Computed values

Compound, Case, Method, Remark, Result
IrAl(110) slab with one N atom substituted at the Ir site 0.3 Å below its Al/Ir-terminated surface, N relaxes off the site, BEEF-vdW on rescaled rev-vdW-DF2 geometries, the same calculation in rev-vdW-DF2 missed its lab check on pure metals, "substitution energy (N taken from gaseous NH3 minus 3/2 H2, Ir returned to solid Ir) 3.07 eV; segregation energy (from the like site 4.4 Å deep, negative if this site is favored) -0.87 eV"
red ZnP2, -, r2SCAN+rVV10//rev-vdW-DF2, not checked against measurements, formation energy (from solid Zn and black phosphorus) -0.32 eV/atom